Calculated properties

CsNp2Se6 (space group Immm, no. 71); r2SCAN meta-GGA; formation energy: -1.46 eV per atom
YNb2Os3 (space group P4/mmm, no. 123); r2SCAN meta-GGA; formation energy: -0.26 eV per atom
TaW3C (space group P4/nmm, no. 129), ISPIN = 1; r2SCAN meta-GGA; formation energy: -0.28 eV per atom
RbMn2AsPo (space group Cmcm, no. 63); r2SCAN meta-GGA; formation energy: -0.66 eV per atom
BaMnO2 (space group Cmcm, no. 63); r2SCAN meta-GGA; formation energy: -2.33 eV per atom
TiMn4Ga2Sn (space group I4/mmm, no. 139); r²SCAN+rVV10; formation energy: -0.19 eV per atom
VOBr2 (space group Imm2, no. 44); r²SCAN+U; formation energy: -1.48 eV per atom
Rb3Au2Br (space group Cmmm, no. 65); r2SCAN meta-GGA; formation energy: -0.86 eV per atom
K2AgTaS4 (space group Fddd); DFT (PBE); formation energy: -1.05 eV per atom
Tc3P (space group Pnma, no. 62); r2SCAN meta-GGA; formation energy: -0.30 eV per atom
Sr2InTaO6 (space group C2/m, no. 12); HSE06 hybrid DFT; formation energy: -2.77 eV per atom
RbNbMo2Te3 (space group P21/m, no. 11); DFT (PBE); formation energy: -0.51 eV per atom